DFT results

Q: What does DFT (PBEsol) give for VSe (vanadium monoselenide) (P63/mmc, #194) (remark: not the ground state)?
A: The formation enthalpy is -0.51 eV atom⁻¹.

Q: What does revPBE give for Cd2SeTe (R-3m)?
A: The formation enthalpy is -0.35 eV atom⁻¹.

Q: What does DFT (PBE) give for Pb2HfNbO6 (Fm-3m) (remark: doubtful: it includes the strain energy of another functional's geometry)?
A: The formation enthalpy is -2.24 eV atom⁻¹.

Task: estimate the SCAN result for NiAs-type vanadium monosulfide (P63/mmc, #194).
Answer: formation enthalpy -0.98 eV atom⁻¹
When it is measured, the formation enthalpy is -188 kJ/mol (B8, 298 K).

Q: What does r2SCAN meta-GGA give for Y3InP4 (Pm-3m, #221)?
A: The formation enthalpy is -1.37 eV atom⁻¹.

Q: What does MS2 give for Al6WO12 (R-3, #148) (remark: doubtful: it includes the strain energy of another functional's geometry)?
A: The formation enthalpy is -2.75 eV atom⁻¹.

Task: estimate the DFT (PBE) result for LaAl2P (P6222, #180).
Answer: formation enthalpy -0.44 eV atom⁻¹

Task: estimate the AM05 result for W3Mo5N8 (Pmm2) (Pmm2 order with 31% unlike pairs) (remark: doubtful: it includes the strain energy of another functional's geometry).
Answer: formation enthalpy -0.68 eV atom⁻¹